DFT results

HSEsol gives the (100) surface of SrRhGa3 (space group I4mm) (10.8 Å film) (remark: doubtful: it includes the strain energy of another functional's geometry) a γ_surf of 1.06 J m-2. AM05 gives Se-site Sb (Sb(Se)) in Au3VSe4 (space group P-43m, #215) (substituted fraction x = 1/16) a calculated max. energy gap near EF of 0.358 eV and a calculated ε(lowest unoccupied) − ε(highest occupied) of 0.000 eV.